Computed values

Ti2V3Cu in R-3m, #166; r2SCAN+SOC; average DOS within approximately ±0.4 eV of the Fermi level: 1.114 states/eV per atom
strontium hexaferrite (SrFe12O19), neutral Fe vacancy (V_{Fe}) (site 1 of 5), 64-atom supercell; r2SCAN; average DOS within approximately ±0.4 eV of the Fermi level: 0.308 states/eV per atom; spin polarization near the Fermi level: 44.25 %; total magnetic moment per cell: 112 μ_B; maximum local spin moment: 4.109 μ_B
MgPt5P in P4/mmm, As substituting for P, 1 in 4; HISS; average DOS within approximately ±0.4 eV of the Fermi level: 0.281 states/eV per atom
Ti3NbZn8 in P3m1, #156, Al replacing Zn (Al_{Zn}) (site 1 of 4), site fraction 1/24; r2SCAN+rVV10; average DOS within approximately ±0.4 eV of the Fermi level: 0.526 states/eV per atom; spin polarization near the Fermi level: -22.87 %; total magnetic moment per cell: 12.58 μ_B; maximum local spin moment: 1.224 μ_B